Calculated properties

| Compound | Space group | Method | Remark | net spin moment [μ_B/atom] |
|---|---|---|---|---|
| Ga2TaSe5 | P1 | r2SCAN+rVV10 | - | 0.0 |
| MgNiFeGaO5 | Cm | r2SCAN+U | - | 0.2 |
| KOsBeH7 | P21 | r2SCAN | - | 0.0 |
| InAlSe2S | I41/amd | r2SCAN+rVV10 | - | 0.0 |
| Pd2S | Immm | r2SCAN+rVV10 | - | 0.0 |
| BaCdSnTe4 | Ama2 | r2SCAN+rVV10 | - | 0.0 |
| Cu5BeTe8Cl8 | Ibam | optB86b-vdW | the magnetic order is undecided | 0.0 |
| Ni8Sn | I4/mmm | r2SCAN | - | 0.5 |
| LaYMo2N6 | Pc | r2SCAN | - | 0.0 |
| SnSiO4 | Cmcm | r2SCAN+rVV10 | - | 0.0 |
| Mn2ZnSn | Cmcm | r2SCAN+rVV10 | - | 0.0 |
| Au2S | Pn-3m | r2SCAN+rVV10 | - | 0.0 |
| PtSn3O5 | P2/c | r2SCAN+rVV10 | - | 0.0 |
| YTi3N5 | Pnna | r2SCAN | - | 0.0 |
| PtIn2Se5 | C2/c | r2SCAN+rVV10 | - | 0.0 |
| Li5MgMnN4 | Pmmn | r2SCANh | the magnetic order is undecided | 0.0 |
| La6NbNi | P63/mmc | r2SCAN | - | 0.0 |
| Fe9Pd9Pt8 | P4/m | r2SCAN | - | 1.3 |
| Bi2MoO5 | P1 | r2SCAN+rVV10 | - | 0.0 |
| CoAu2Te5 | P-1 | r2SCAN+rVV10 | the magnetic order is undecided | 0.1 |
| ScVN2 | I41/amd | PBEsol | - | 0.0 |
| Y2FeMoO6 | R3 | r2SCAN+U | - | 0.2 |
| Ag12Au3Te6SBr | R3 | r2SCAN+rVV10 | - | 0.0 |
| NaAgCuAuS2 | P2/c | HSE06 | - | 0.0 |
| NbCoAs2 | Pnma | r2SCAN+rVV10 | - | 0.0 |
| Ga2TeF4 | P4/nmm | r2SCAN+rVV10 | - | 0.0 |
| LaFe3O6 | Iba2 | r2SCAN | - | 0.0 |
| InGa3S6 | Cm | r2SCAN+rVV10 | - | 0.0 |
| KNaW2O6 | P4/mmm | r2SCAN | - | 0.0 |
| YMo4N5 | Pmc21 | r2SCAN | - | 0.0 |
| TaNbSi2N6 | P3m1 | r2SCAN | - | 0.0 |
| LiNdCu2O4 | P4/mmm | r2SCAN | 4f moments left out | 0.0 |